{"formula": "amorphous mixed oxide of indium, gallium and zinc in the atomic proportions 2:1:1", "case": "In atom (with a share of the trapped electrons; neighbours O at 2.11, 2.20, 2.23, 2.37 and 2.41 Å; nearest metal Ga at 2.87 Å; 1.83 Å from the defect) at an O vacancy (charge 0; the missing O was bonded to 1 In, 1 Ga and 1 Zn; nearest metals Ga at 1.4 Å, In at 1.8 Å, Zn at 2.0 Å, In at 3.6 Å and In at 3.8 Å)", "xc": "r2SCAN meta-GGA", "remark": "such values missed their lab check, which had only other elements; a learned potential made the glass; the sign means little, as η is near 1", "¹¹⁵In quadrupole coupling C_Q (eQV_zz/h) [MHz]": -143, "η (EFG)": 0.94}
{"formula": "amorphous indium gallium oxide with an atomic In:Ga ratio of 3:1", "case": "In atom (bonded to 6 O at 2.10 to 2.44 Å), defect-free, quenched sample 4", "xc": "r2SCAN with semicore states", "remark": "such values missed their lab check, which had only other elements; a learned potential made the glass", "¹¹⁵In quadrupole coupling C_Q (eQV_zz/h) [MHz]": -133}
{"formula": "amorphous InGaZnO4 of low density (5.53 g/cm³)", "case": "In atom (bonded to 6 O; 3.64 Å from the defect) at interstitial H (charge -1; as H on metal; nearest metals Zn at 1.7 Å, In at 1.9 Å, Zn at 3.0 Å, Ga at 3.3 Å and Ga at 3.5 Å)", "xc": "r2SCAN meta-GGA", "remark": "such values missed their lab check, which had only other elements; a learned potential made the glass; usually not the lowest form at this charge", "¹¹⁵In quadrupole coupling C_Q (eQV_zz/h) [MHz]": 242, "η (EFG)": 0.46}
{"formula": "amorphous mixed oxide of indium, gallium and zinc in the atomic proportions 4:1:1", "case": "In atom (with a share of the trapped electrons; neighbours O at 2.15, 2.15, 2.22 and 2.30 Å; nearest metal In at 2.98 Å; 1.91 Å from the defect) at an O vacancy (charge 0; the missing O was bonded to 4 In; nearest metals In at 1.7 Å, In at 1.9 Å, In at 2.4 Å, In at 2.7 Å and In at 3.5 Å)", "xc": "r2SCAN meta-GGA", "remark": "such values missed their lab check, which had only other elements; a learned potential made the glass", "¹¹⁵In quadrupole coupling C_Q (eQV_zz/h) [MHz]": 295, "η (EFG)": 0.49}
{"formula": "amorphous mixed oxide of indium, gallium and zinc in the atomic proportions 1:3:2", "case": "In atom (bonded to 5 O; 3.80 Å from the defect) at an O vacancy holding one H (charge +1; as H on metal; the missing O was bonded to 2 In, 1 Ga and 1 Zn; nearest metals Ga at 1.7 Å, In at 2.1 Å, In at 2.6 Å, Zn at 2.6 Å and Ga at 3.7 Å)", "xc": "HSE06 on r2SCAN geometries", "remark": "such values missed their lab check, which had only other elements; a learned potential made the glass; the sign means little, as η is near 1", "¹¹⁵In quadrupole coupling C_Q (eQV_zz/h) [MHz]": -273}
{"formula": "amorphous In-Zn oxide (In:Zn = 2:1)", "case": "In atom (bonded to 6 O at 2.05 to 2.42 Å), defect-free, quenched sample 1", "xc": "HSE06 on r2SCAN geometries", "remark": "such values missed their lab check, which had only other elements; a learned potential made the glass", "¹¹⁵In quadrupole coupling C_Q (eQV_zz/h) [MHz]": -345}
{"formula": "amorphous mixed oxide of indium, gallium and zinc in the atomic proportions 10:1:1", "case": "In atom (bonded to 5 O at 2.01 to 2.30 Å), defect-free, quenched sample 3", "xc": "r2SCAN meta-GGA", "remark": "such values missed their lab check, which had only other elements; a learned potential made the glass", "¹¹⁵In quadrupole coupling C_Q (eQV_zz/h) [MHz]": -339, "η (EFG)": 0.60}
{"formula": "amorphous mixed oxide of indium, gallium and zinc in the atomic proportions 5:1:3", "case": "In atom (bonded to 5 O; 3.45 Å from the defect) at interstitial H (charge -1; as H on metal; nearest metals In at 1.8 Å, Ga at 2.0 Å, Ga at 2.6 Å, Zn at 2.8 Å and In at 3.4 Å)", "xc": "r2SCAN meta-GGA", "remark": "such values missed their lab check, which had only other elements; a learned potential made the glass; usually not the lowest form at this charge; the sign means little, as η is near 1", "¹¹⁵In quadrupole coupling C_Q (eQV_zz/h) [MHz]": -149, "η (EFG)": 0.97}
{"formula": "amorphous mixed oxide of indium, gallium and zinc in the atomic proportions 2:2:1", "case": "In atom (bonded to 7 O at 2.11 to 2.47 Å), defect-free, quenched sample 2", "xc": "HSE06 on r2SCAN geometries", "remark": "such values missed their lab check, which had only other elements; a learned potential made the glass", "¹¹⁵In quadrupole coupling C_Q (eQV_zz/h) [MHz]": 217}
{"formula": "amorphous In2O3 (a-In2O3)", "case": "In atom (bonded to 5 O at 2.06 to 2.27 Å), defect-free, quenched sample 3", "xc": "HSE06 on r2SCAN geometries", "remark": "such values missed their lab check, which had only other elements; a learned potential made the glass", "¹¹⁵In quadrupole coupling C_Q (eQV_zz/h) [MHz]": -178}
{"formula": "amorphous mixed oxide of indium, gallium and zinc in the atomic proportions 1:1:2", "case": "In atom (bonded to 6 O; 2.91 Å from the defect) at interstitial H (charge +1; as a hydroxyl; nearest metals Ga at 2.4 Å, Zn at 2.5 Å, Zn at 2.6 Å, Zn at 2.8 Å and Ga at 2.9 Å)", "xc": "r2SCAN meta-GGA", "remark": "such values missed their lab check, which had only other elements; a learned potential made the glass", "¹¹⁵In quadrupole coupling C_Q (eQV_zz/h) [MHz]": -213, "η (EFG)": 0.55}
{"formula": "amorphous mixed oxide of indium, gallium and zinc in the atomic proportions 4:2:3", "case": "In atom (with a share of the trapped electrons; neighbours O at 2.13, 2.15, 2.16 and 2.37 Å; nearest metal Zn at 2.78 Å; 2.76 Å from the defect) at an O vacancy holding one H (charge -1; as H on metal; the missing O was bonded to 2 In and 2 Zn; nearest metals In at 2.1 Å, Zn at 2.2 Å, Zn at 2.3 Å, In at 2.4 Å and In at 2.8 Å)", "xc": "r2SCAN meta-GGA", "remark": "such values missed their lab check, which had only other elements; a learned potential made the glass; it may ionize in a larger cell; metals trap two of the electrons, and in HSE06 such forms are almost never as stable as charge +1", "¹¹⁵In quadrupole coupling C_Q (eQV_zz/h) [MHz]": 288, "η (EFG)": 0.46}
{"formula": "amorphous indium zinc oxide with an atomic In:Zn ratio of 1:3", "case": "In atom (bonded to 5 O; 2.99 Å from the defect) at an O vacancy holding one H (charge -1; as H on metal; the missing O was bonded to 3 In and 1 Zn; nearest metals In at 1.7 Å, Zn at 2.0 Å, Zn at 2.2 Å, Zn at 2.7 Å and Zn at 3.0 Å)", "xc": "r2SCAN meta-GGA", "remark": "such values missed their lab check, which had only other elements; a learned potential made the glass; it may ionize in a larger cell; metals trap two of the electrons, and in HSE06 such forms are almost never as stable as charge +1", "¹¹⁵In quadrupole coupling C_Q (eQV_zz/h) [MHz]": 175, "η (EFG)": 0.73}
{"formula": "amorphous mixed oxide of indium, gallium and zinc in the atomic proportions 5:1:6", "case": "In atom (bonded to 5 O; 3.94 Å from the defect) at interstitial H (charge -1; as H on metal; nearest metals Zn at 1.7 Å, In at 2.0 Å, In at 2.8 Å, In at 3.0 Å and Zn at 3.1 Å)", "xc": "HSE06 on r2SCAN geometries", "remark": "such values missed their lab check, which had only other elements; a learned potential made the glass; usually not the lowest form at this charge", "¹¹⁵In quadrupole coupling C_Q (eQV_zz/h) [MHz]": -159}
{"formula": "amorphous indium zinc oxide with an atomic In:Zn ratio of 5:1", "case": "In atom (bonded to 6 O; 3.48 Å from the defect) at interstitial H (charge -1; as a hydroxyl; nearest metals In at 2.5 Å, In at 2.6 Å, In at 2.6 Å, In at 2.7 Å and In at 3.0 Å)", "xc": "LAK on r2SCAN geometries", "remark": "such values missed their lab check, which had only other elements; a learned potential made the glass; it may ionize in a larger cell; metals trap two of the electrons, and in HSE06 such forms are almost never as stable as charge +1; includes a lasting rearrangement of the glass", "¹¹⁵In quadrupole coupling C_Q (eQV_zz/h) [MHz]": 275}
{"formula": "amorphous mixed oxide of indium, gallium and zinc in the atomic proportions 2:1:2", "case": "In atom (neighbours O at 2.10, 2.12, 2.20, 2.21, 2.24 and 2.35 Å; nearest metal In at 3.14 Å; 2.74 Å from the defect) at interstitial H (charge +1; as a hydroxyl; nearest metals In at 2.5 Å, Ga at 2.7 Å, In at 2.7 Å, In at 2.9 Å and Ga at 2.9 Å)", "xc": "r2SCAN meta-GGA", "remark": "such values missed their lab check, which had only other elements; a learned potential made the glass", "¹¹⁵In quadrupole coupling C_Q (eQV_zz/h) [MHz]": 177, "η (EFG)": 0.31}
{"formula": "amorphous In-Ga-Zn oxide (In:Ga:Zn = 1:2:1)", "case": "In atom (bonded to 5 O; to 6 O without the defect; 2.79 Å from the defect) at interstitial H (charge -1; as a hydroxyl; nearest metals Ga at 2.3 Å, In at 2.5 Å, Ga at 2.6 Å, In at 2.8 Å and Ga at 2.9 Å)", "xc": "LAK on r2SCAN geometries", "remark": "such values missed their lab check, which had only other elements; a learned potential made the glass; it may ionize in a larger cell; metals trap two of the electrons, and in HSE06 such forms are almost never as stable as charge +1; includes a lasting rearrangement of the glass", "¹¹⁵In quadrupole coupling C_Q (eQV_zz/h) [MHz]": 214}
{"formula": "amorphous mixed oxide of indium, gallium and zinc in the atomic proportions 3:2:1", "case": "In atom (bonded to 4 O; to 5 O without the defect; 2.61 Å from the defect) at an O vacancy holding one H (charge +1; as H on metal; the missing O was bonded to 2 In and 1 Zn; nearest metals In at 1.9 Å, Zn at 2.3 Å, In at 2.6 Å, Ga at 2.9 Å and Ga at 3.3 Å)", "xc": "HSE06 on r2SCAN geometries", "remark": "such values missed their lab check, which had only other elements; a learned potential made the glass; includes a lasting rearrangement of the glass", "¹¹⁵In quadrupole coupling C_Q (eQV_zz/h) [MHz]": 208}
{"formula": "amorphous indium gallium oxide with an atomic In:Ga ratio of 1:1", "case": "In atom (bonded to 6 O; 2.70 Å from the defect) at interstitial H (charge +1; as a hydroxyl; nearest metals In at 2.7 Å, In at 2.7 Å, In at 2.9 Å, Ga at 2.9 Å and In at 3.0 Å)", "xc": "LAK on r2SCAN geometries", "remark": "such values missed their lab check, which had only other elements; a learned potential made the glass", "¹¹⁵In quadrupole coupling C_Q (eQV_zz/h) [MHz]": 101}
{"formula": "amorphous indium zinc oxide with an atomic In:Zn ratio of 1:1", "case": "In atom (bonded to 6 O at 2.09 to 2.28 Å), defect-free, quenched sample 3", "xc": "r2SCAN with semicore states", "remark": "such values missed their lab check, which had only other elements; a learned potential made the glass; the sign means little, as η is near 1", "¹¹⁵In quadrupole coupling C_Q (eQV_zz/h) [MHz]": -139}
{"formula": "amorphous mixed oxide of indium, gallium and zinc in the atomic proportions 3:1:1", "case": "In atom (bonded to 6 O at 2.11 to 2.25 Å), defect-free, quenched sample 3", "xc": "r2SCAN meta-GGA", "remark": "such values missed their lab check, which had only other elements; a learned potential made the glass", "¹¹⁵In quadrupole coupling C_Q (eQV_zz/h) [MHz]": -85, "η (EFG)": 0.77}